Simulation summary

| Compound | Symmetry | System | Functional | Calculated energy band gap [eV] |
|---|---|---|---|---|
| Al4NAs3 | Amm2, #38 | +1.5% biaxial strain in the (001) plane, other dimensions held | mBEEF | 0.00 |